formula & space group & system & method & remark & result \\
\hline
monoclinic arsenic(III) selenide & - & C incorporated on the Se sublattice (C$_{Se}$), on the 4e site with 2 As neighbours at a mean 2.41 Å & DD-RSH-CAM & a lower state may be missing & (0/2−) charge transition level above the VBM 1.75 eV; (0/2−) charge transition level below the CBM 0.44 eV \\
zinc-blende gallium(III) phosphide & - & pair made of O incorporated on the P sublattice and Zn incorporated on the Ga sublattice (O$_{P}$–Zn$_{Ga}$), net spin 0 μB at charge 0 and 1 μB at charge -1 & DFT-HSE06 & one charge is never the lowest (negative U) & acceptor ionization energy (0/−) 2.01 eV; (0/−) charge transition level below the CBM 0.25 eV \\
2H-molybdenum ditelluride & - & interstitial Mg atom (Mg$_{i}$) & DD-RSH-CAM & a lower state may be missing; a less sure level; may be too deep; a charge may not be stable; this method missed its lab check & (2+/+) charge transition level above the VBM 0.79 eV; (2+/+) charge transition level below the CBM 0.35 eV; (+/0) charge transition level above the VBM 0.98 eV; donor ionization energy (+/0) 0.16 eV \\
interstitial O in a non-crystalline In-Ga-Zn mixed oxide (In:Ga:Zn = 3:1:1 by moles of metal) & - & at a site where it rests at charge 0 as a peroxide ion, with O bonded to Zn at 1.96 Å, In at 2.22 Å, In at 2.26 Å, and O bonded to Ga at 2.03 Å, Zn at 2.05 Å, In at 2.59 Å & HSE06 (relaxed in HSE06) & a learned potential made the glass; not checked against measurements, and a related check on crystals missed; one site in one model & (0/2−) charge transition level above the VBM 1.43 eV \\
Cr substituting for W in free-standing monolayer 2H-WSe$_{2}$ & - & - & DFT-HSE06 & such values missed their lab check & (−/2−) charge transition level above the VBM 2.44 eV; (−/2−) charge transition level below the CBM -0.36 eV; ε(-1/-2) vs. vacuum -3.04 eV \\
ferroelectric LN & R3c & interstitial Ni atom (Ni$_{i}$) & DFT-HSE06 & a lower state may be missing; less sure for a partly filled d or f shell; a charge may not be stable; the host's gap is unsure; this method missed its lab check & (4+/3+) charge transition level above the VBM 1.55 eV; (4+/3+) charge transition level below the CBM 3.68 eV; (3+/2+) charge transition level above the VBM 1.59 eV; (3+/2+) charge transition level below the CBM 3.64 eV; (2+/+) charge transition level above the VBM 4.40 eV; (2+/+) charge transition level below the CBM 0.83 eV \\
interstitial O in amorphous Ga-Zn oxide (Ga:Zn = 5:1) & - & at a site where it rests at charge 0 as a peroxide ion, with O bonded to Ga at 1.94 Å, Ga at 2.03 Å, and O bonded to Ga at 1.91 Å, Ga at 2.08 Å & HSE06 (relaxed in HSE06) & a learned potential made the glass; not checked against measurements, and a related check on crystals missed; one site in one model & (0/2−) charge transition level above the VBM 1.52 eV \\
alpha-aluminium oxide & - & Ru incorporated on the Al sublattice (Ru$_{Al}$) & DFT-HSE06 & less sure for a partly filled d or f shell; the host's gap may be too narrow & (2+/+) charge transition level above the VBM 1.39 eV; (2+/+) charge transition level below the CBM 6.72 eV; (+/0) charge transition level above the VBM 2.68 eV; donor ionization energy (+/0) 5.43 eV; acceptor ionization energy (0/−) 4.36 eV; (0/−) charge transition level below the CBM 3.75 eV \\
an adatom of Bi on free-standing monolayer GaSe & - & - & r2SCAN+rVV10 & such values missed their lab check & acceptor ionization energy (0/−) 2.84 eV; (0/−) charge transition level below the CBM -0.25 eV; ε(0/-1) vs. vacuum -3.24 eV \\
C-type dysprosium(III) oxide & - & interstitial As atom (As$_{i}$) & DD-RSH-CAM & a lower state may be missing; the host's gap may be too wide; this method missed its lab check; 4f levels left out & (3+/+) charge transition level above the VBM 3.96 eV; (3+/+) charge transition level below the CBM 2.77 eV; (+/−) charge transition level above the VBM 4.42 eV; (+/−) charge transition level below the CBM 2.32 eV; (−/3−) charge transition level above the VBM 4.98 eV; (−/3−) charge transition level below the CBM 1.76 eV \\
tausonite (strontium titanium oxide) & - & Ru incorporated on the Sr sublattice (Ru$_{Sr}$) & G0W0@r2SCAN + r2SCAN relaxation energies & less sure for a partly filled d or f shell; a charge may not be stable; the host's gap is unsure; not converged with the cell's size; not checked against measurements & (4+/3+) charge transition level above the VBM 0.67 eV \\
tetragonal hafnium dioxide & - & interstitial Ti atom (Ti$_{i}$) & G0W0@r2SCAN + r2SCAN relaxation energies & a lower state may be missing; less sure for a partly filled d or f shell; a charge may not be stable; the host's gap may be too narrow; not converged with the cell's size; not checked against measurements & (4+/3+) charge transition level above the VBM 3.57 eV \\
O interstitial in an amorphous In-Ga mixed oxide (In:Ga = 1:5 by moles of metal) & - & at a site where it rests at charge 0 as a peroxide ion, with O bonded to Ga at 1.91 Å, Ga at 2.04 Å, and O bonded to Ga at 2.08 Å, Ga at 2.21 Å & DFT-r2SCAN & a learned potential made the glass; not checked against measurements, and a related check on crystals missed; one site in one model; includes a lasting rearrangement of the glass & (0/2−) charge transition level above the VBM 1.08 eV \\
hafnium adatom on free-standing single-layer 1T-SnS$_{2}$ & - & - & r2SCAN+rVV10 with spin–orbit coupling & such values missed their lab check & (2+/+) charge transition level above the VBM 0.83 eV; (2+/+) charge transition level below the CBM 1.13 eV; ε(+2/+1) vs. vacuum -6.28 eV; (−/2−) charge transition level above the VBM 2.12 eV; (−/2−) charge transition level below the CBM -0.17 eV; ε(-1/-2) vs. vacuum -4.99 eV \\
4H-silicon carbide & - & Ni incorporated on the C sublattice (Ni$_{C}$), on the 2a site with 4 Si neighbours at a mean 1.89 Å & G0W0@r2SCAN + r2SCAN relaxation energies & less sure for a partly filled d or f shell; the host's gap may be too narrow; not converged with the cell's size; not checked against measurements & (2+/+) charge transition level above the VBM 1.60 eV; (+/0) charge transition level above the VBM 2.09 eV; acceptor ionization energy (0/−) 2.87 eV \\
single nickel atom adsorbed on a suspended InSe monolayer & - & - & DFT-HSE06 & the defect holds the carrier little better than the perfect sheet does; such values missed their lab check & (2+/+) charge transition level above the VBM -0.58 eV; (2+/+) charge transition level below the CBM 2.85 eV; ε(+2/+1) vs. vacuum -7.02 eV \\
ordered Hf$_{0.5}$Zr$_{0.5}$O$_{2}$ & Cmmm & In incorporated on the Zr sublattice (In$_{Zr}$) & DD-RSH-CAM & a lower state may be missing; this method missed its lab check & acceptor ionization energy (0/−) 1.40 eV; (0/−) charge transition level below the CBM 5.05 eV \\
CuAu-ordered Ga$_{0.5}$Al$_{0.5}$As & - & Mg incorporated on the Al sublattice (Mg$_{Al}$), an ordered alloy & HSE06 + a hydrogenic model with r2SCAN's band mass & not checked against measurements & acceptor ionization energy (0/−) 0.04 eV; (0/−) charge transition level below the CBM 1.81 eV \\
adsorbed Ge atom on suspended monolayer GeSe with the puckered, black-phosphorus-like structure & - & - & rev-vdW-DF2 & an unsure charge correction; its spin or shape changed in this method; such values missed their lab check & (−/2−) charge transition level above the VBM 1.45 eV; (−/2−) charge transition level below the CBM -0.26 eV; ε(-1/-2) vs. vacuum -3.26 eV \\
wurtzite AlN & P63mc & Ge on Al's site next to a vacancy of Al, in its lowest form at each charge & DFT-r2SCAN & not checked against measurements & (−/2−) charge transition level above the VBM 1.97 eV; pressure coefficient of the (-1/-2) charge transition level with respect to the valence band edge 11 meV/GPa; linear pressure coefficient of E$_{CBM}$ − ε(-1/-2) 31 meV/GPa \\
β-silicon nitride & - & B incorporated on the Si sublattice (B$_{Si}$), net spin 1 μB at charge 0 and 0 μB at charge -1 & DFT-HSE06 & - & acceptor ionization energy (0/−) 0.80 eV; (0/−) charge transition level below the CBM 4.96 eV \\
alpha-gallium(III) nitride & - & W incorporated on the Ga sublattice (W$_{Ga}$), in its lowest form at each charge & DFT-HSE06 & not checked against measurements & (3+/2+) charge transition level above the VBM 1.45 eV; pressure coefficient of the (+3/+2) charge transition level with respect to the valence band edge -16 meV/GPa; linear pressure coefficient of E$_{CBM}$ − ε(+3/+2) 54 meV/GPa \\
indium gallium zinc oxide (ZnInGaO$_{4}$) & R3m & F incorporated on the O sublattice (F$_{O}$), on the 3a site with 1 Ga + 3 Zn neighbours at a mean 1.98 Å & DD-RSH-CAM + a hydrogenic model with r2SCAN's band mass & the host's gap may be too wide; this method missed its lab check & (+/0) charge transition level above the VBM 4.44 eV; donor ionization energy (+/0) 0.03 eV \\
strontium interstitial in amorphous Si$_{3}$N$_{4}$ & - & mean over cells' lowest sites & PBEsol on r2SCAN geometries & not checked against measurements; a learned potential made the glass; the guest binds to a flaw of the glass in some cells; a charge between them is left out, as it didn't stay on the guest & (2+/0) charge transition level above the VBM 1.22 eV \\